DFT results

| formula | space group | theory | remark | top zone-centre optical mode [cm⁻¹] |
|---|---|---|---|---|
| indium thioiodide | I41/a | HSE06 hybrid DFT | without LO-TO splitting | 321 |